DFT results

pilsenite (Bi$_4$Te$_3$), elements: metals
functional: r²SCAN
energy of the cheapest swap of two unlike atoms: 0.07 eV